Simulation summary

| formula | space group | system | theory | remark | result | experiment |
|---|---|---|---|---|---|---|
| rhombohedral CsLiTaNbO6 | R3m | - | GGA-PBE | - | mean electron effective mass 1.03 m_e | - |
| tetragonal MnFePd3Ni3 | P-4m2 | +1% strain along the [110] axis, no transverse cell relaxation | SevenNet-0 (machine-learned potential) | - | energy relative to the unstrained cell 0.854 meV/atom; uniaxial stress, positive in tension 2.070 GPa | - |
| MnVO3 | P21/c | - | r²SCAN | - | net magnetic moment 0.00 μB/atom | - |
| Cs4HfTiCl12 | R-3m | at 2 GPa | GGA-PBEsol | - | change in volume -10.87 % | - |
| alpha-cristobalite silicon(IV) oxide | - | +1% biaxial strain parallel to (110) | HSE06 | - | calculated band gap 7.58 eV | unstrained SiO2 (quartz, P3121): band gap = 9.0 eV (approximate) |
| monoclinic SnGe3Se3Te | Pm | -3% biaxial strain parallel to (001) | rev-vdW-DF2 | - | volume 24.9 Å³/atom | - |
| Sc2GaN3 | P-3m1 | -2.4% uniaxial strain along [11-20] | PET-MAD-S 1.6 (machine-learned potential) | without LO-TO splitting | highest zone-center phonon frequency 710 cm-1 | - |
| rhombohedral MgOsO3 | R-3 | - | SevenNet-l3i5 (machine-learned potential) | doubtful: it relaxed to a cell whose proportions differ from the given one's by over 8%; without LO-TO splitting | highest zone-center phonon frequency 636 cm-1 | - |